First-principles data

crystal	system	theory	remark	result
Mo(110) surface with a 1/2 ML (2×1) oxygen overlayer in threefold sites	Cl atom (bonded to Ti; one of 2 alike) of intact adsorbed TiCl4, 0.89 nm⁻² coverage	r2SCAN+rVV10	partly dissociated, with a bond stretched by over 18%; at best metastable, as a reacted form is lower	internuclear distance of the chlorine-titanium bond 2.21 Å; vertical distance above the highest heavy atom of the adsorbate-free surface 3.0 Å
bare Ru(0001)	Cl atom (in Cl2Ti; bonded to Ti, and to Ru of the surface; one of 2 alike) of the adsorbed product of the step TiCl3* → TiCl2* + Cl* (earlier: TiCl4 dissociates at its bond to Cl), coverage 0.99 per nm²	r2SCAN+rVV10	the product may have lower forms	internuclear distance of the chlorine-titanium bond 2.34 Å; adsorbate–surface Cl–Ru bond length 2.52 Å; vertical distance above the highest heavy atom of the adsorbate-free surface 2.6 Å